DFT results

| crystal | space group | case | theory | result |
|---|---|---|---|---|
| MoF3 (molybdenum fluoride) | R-3c, no. 167 | (0001) facet, top layer half a layer of F, then Mo, from the bulk band edges | r2SCAN+U | ionization energy 7.88 eV |
| intermetallic YbNi3(0001) surface | R-3m, no. 166 | top layer Ni, then Yb and, on the other side, top layer Yb, then 3 Ni | r2SCAN | mean surface energy 1.64 J/m²; mean tensile surface stress averaged over directions 2.8 N/m |
| AgCd2GaSe4 | I-42m | (101) surface, ending in half a plane of Ag over Se, from the bulk band edges | HSE06 | electron affinity 4.60 eV |
| KClO3(100) surface | Pnma, no. 62 | top layer 2 O, then K, from the bulk band edges | r2SCAN | ionization energy 6.80 eV |
| rocksalt HfC(110) surface | Fm-3m, no. 225 | top layer HfC, then HfC | r2SCAN | outer atoms move out from slab middle (Hf) -0.15 Å; outer atoms move out from slab middle (C) -0.08 Å |
| Ca4MgSi2N6 | Fddd, no. 70 | Si vacancy defect (Vac_Si) | HSE06 | transition level above valence band (+2/+1) 1.24 eV; transition level below conduction band (+2/+1) 2.41 eV; transition level above valence band (+1/0) 1.64 eV; transition level below conduction band (+1/0) 2.00 eV; transition level above valence band (0/-1) 2.12 eV; transition level below conduction band (0/-1) 1.53 eV |
| Ca(V0.75Al0.25)2O4 | P2_1/c, no. 14 | random solid solution | r2SCAN+U | formation energy -2.94 eV per atom |
| fluorite-type CuAl2(111) surface | Fm-3m, no. 225 | top layer Al, then Cu | r2SCAN | work function 4.43 eV |
| YAsS4 | P-1, no. 2 | - | r2SCAN+rVV10 | theoretical band gap 1.68 eV |
| WAl5 | P6322 | (10-10) surface, ending in half a plane of Al over WAl3 | r2SCAN | tensile surface stress averaged over directions 0.9 N/m |
| fluorite-type PtSn2 | Fm-3m | (110) surface, ending in PtSn2 over PtSn2 | r2SCAN | tensile surface stress averaged over directions 2.5 N/m |
| CdSnAsP(001) surface | I2_12_12_1, no. 24 | top layer half a layer of As, then Sn | r2SCAN+rVV10 | surface energy 0.76 J/m² |
| Sr2InTaO6 | C2/m | (001) surface, ending in half a plane of In over O, from the bulk band edges | r2SCAN | ionization energy 4.79 eV |
| KNaGdNbO5(100) surface | P4/nmm, no. 129 | top layer 2 O, then KNaGdNbO, from the bulk band edges | r2SCAN | ionization energy 3.86 eV |
| ordered Cd0.25Zn0.75Te | P-43m, no. 215 | Te self-interstitial (Te_i) | r2SCAN+rVV10 with HSE06 band edges | zero phonon line (electron capture at charge +1) 1.63 eV; relaxation energy (electron capture at charge +1) 0.65 eV; emission peak if radiative (electron capture at charge +1) 0.98 eV; emission width at 300 K (electron capture at charge +1) 0.43 eV |
| melilite-type Sr2ZnGe2O7 | - | neutral Zn vacancy defect (Vac_Zn), zinc chemical potential at its upper limit | r2SCAN | formation energy 6.78 eV |